{"formula": "HYSe2", "sg": "R3m, No. 160", "xc": "TPSS", "computed VBM–CBM gap [eV]": 0.00}